{"formula": "Zr2TaSe5Te", "sg": "Cm", "case": "sheet, 2 layers", "xc": "r2SCAN+D3(BJ)-ATM", "DOS within ~0.2 eV of EF [states/eV per atom]": 0.357}
{"formula": "fcc NpH2", "xc": "PBEsol+SOC", "remark": "not the ground state; doubtful: differences from other cells or methods may come from unequal k-meshes, smearings or other settings", "DOS within ~0.2 eV of EF [states/eV per atom]": 1.442, "maximum site-projected spin moment [μB]": 3.148, "maximum absolute m_orb over all atomic sites [μB]": 2.874}
{"formula": "Ti2NbRu3", "case": "(110) film, about 9 Å thick ({110} on the underlying cubic axes), with Al for the outermost Ru", "xc": "HISS", "DOS within ~0.2 eV of EF [states/eV per atom]": 0.284}
{"formula": "MgTaRu2", "sg": "Fm-3m", "xc": "r²SCAN", "DOS within ~0.2 eV of EF [states/eV per atom]": 0.716, "⟨vF⟩ [10⁵ m/s]": 4.247}
{"formula": "orthorhombic VNi5(100) slab", "sg": "Cmmm", "case": "3.5 Å thick layer", "xc": "r2SCAN+rVV10", "DOS within ~0.2 eV of EF [states/eV per atom]": 1.281}
{"formula": "orthorhombic Co4PdNi(010) slab", "sg": "Amm2", "case": "6.4 Å thick layer", "xc": "HSE06", "remark": "doubtful: the run may have ended in a false, metastable or unconverged electronic or spin state", "DOS within ~0.2 eV of EF [states/eV per atom]": 0.193, "spin polarization near the Fermi level [%]": -0.03, "maximum site-projected spin moment [μB]": 2.262}
{"formula": "Sr3ZnIn", "sg": "Cmcm", "xc": "r²SCAN", "DOS within ~0.2 eV of EF [states/eV per atom]": 0.622}
{"formula": "Fe", "sg": "Fm-3m", "case": "(111) surface, 11.8 Å film", "xc": "rMS-RPBEl", "DOS within ~0.2 eV of EF [states/eV per atom]": 1.113, "spin polarization near the Fermi level [%]": -70.60, "maximum site-projected spin moment [μB]": 2.892}
{"formula": "CaNi2Ga2", "sg": "I4/mmm", "case": "(100) surface, 6.1 Å film", "xc": "LDA", "DOS within ~0.2 eV of EF [states/eV per atom]": 0.535}
{"formula": "orthorhombic TiRh5(100) slab", "sg": "Cmmm", "case": "3.8 Å thick layer", "xc": "BLYP", "DOS within ~0.2 eV of EF [states/eV per atom]": 1.811}
{"formula": "Fe4CoGa", "sg": "P4/mmm", "xc": "r²SCAN", "DOS within ~0.2 eV of EF [states/eV per atom]": 0.556, "spin polarization near the Fermi level [%]": -43.50, "maximum site-projected spin moment [μB]": 2.918}
{"formula": "tetragonal W2CoPt(100) slab", "sg": "I4/mmm", "case": "9.4 Å thick layer", "xc": "GGA-PBEsol", "DOS within ~0.2 eV of EF [states/eV per atom]": 0.923}
{"formula": "Zr2CS MAX phase(11-20) slab", "case": "8.5 Å thick layer", "xc": "GGA-PBEsol", "DOS within ~0.2 eV of EF [states/eV per atom]": 0.471}
{"formula": "Ru3Pt2Ag", "sg": "Cm", "case": "(010) surface, 5.4 Å film", "xc": "r²SCAN", "DOS within ~0.2 eV of EF [states/eV per atom]": 1.045}
{"formula": "Sc3Ru2Pt", "case": "(101) slab, ~12 Å thick ({310} of the parent cubic lattice)", "xc": "r²SCAN", "DOS within ~0.2 eV of EF [states/eV per atom]": 0.450}
{"formula": "BaMg2AgSi", "sg": "I4mm", "case": "(100) surface, 9.1 Å film", "xc": "HSE06", "DOS within ~0.2 eV of EF [states/eV per atom]": 0.390}